Gd2PtAl6Si4 (space group R-3m) by DFT (r2SCAN) → attenuation length at a wavelength of 30.4 nm from time-dependent DFT 34.6 nm, attenuation length at a wavelength of 58.4 nm from time-dependent DFT 50.9 nm, reflectance at a wavelength of 30.4 nm from time-dependent density functional theory 0.46 %, reflectance at a wavelength of 58.4 nm from time-dependent density functional theory 2.05 %
Cs2Ce2Te5 (space group Cmce, no. 64) by DFT (r2SCAN) → attenuation length at a wavelength of 30.4 nm from time-dependent DFT 64.2 nm, attenuation length at a wavelength of 58.4 nm from time-dependent DFT 18.8 nm, reflectance at a wavelength of 30.4 nm from time-dependent density functional theory 0.20 %, reflectance at a wavelength of 58.4 nm from time-dependent density functional theory 3.2 %
Cr2TcS4 (space group C2/m, no. 12) by DFT (r2SCAN) → attenuation length at a wavelength of 30.4 nm from time-dependent DFT 54.3 nm, attenuation length at a wavelength of 58.4 nm from time-dependent DFT 7.9 nm, reflectance at a wavelength of 30.4 nm from time-dependent density functional theory 0.20 %, reflectance at a wavelength of 58.4 nm from time-dependent density functional theory 27.8 %
MnNb2O6 (space group Pbcn) by DFT (r2SCAN) → attenuation length at a wavelength of 30.4 nm from time-dependent DFT 11.4 nm, attenuation length at a wavelength of 58.4 nm from time-dependent DFT 8.5 nm, reflectance at a wavelength of 30.4 nm from time-dependent density functional theory 1.25 %, reflectance at a wavelength of 58.4 nm from time-dependent density functional theory 7.6 %